DFT results

formula, case, method, remark, result
amorphous InGaZnO4 quenched at 3 K/ps, "O atom (neighbours Zn at 1.99 Å (which has 4 O), Zn at 2.00 Å (4 O), Ga at 2.06 Å (5 O), In at 2.25 Å (5 O); 2.3 Å from the defect) at an O vacancy (charge +2; the missing O was bonded to 1 In, 1 Ga and 2 Zn; nearest metals Zn at 1.8 Å, Zn at 1.8 Å, Ga at 2.7 Å, In at 3.0 Å and Zn at 3.0 Å)", HSE06 ΔSCF on r²SCAN geometries, "not checked against measurements; a learned potential made the glass; includes a lasting rearrangement of the glass; without the cell's charged background, about 0.2 eV higher per unit of positive charge", O 1s XPS binding energy shift vs. the mean over O atoms in the defect-free film 0.45 eV
bare Mo(110), "reaction Mo(CO)6 → Mo(CO)5* + CO* at a full inhibitor layer of 1,2,4-triazole (bound by triazole → C2H3N3*; 2.6 per nm²), 1.54 nm² cell, gas at 10 Pa", transition-state theory on r²SCAN+rVV10, "not checked against measurements; from a constrained structure, not a true saddle; other bonds change too; the inhibitors move aside, over an unknown barrier; the top may be a constrained point on the way into the layer; with estimated vibrations", log10 of the backward rate constant (s⁻¹) at 250 °C -4.2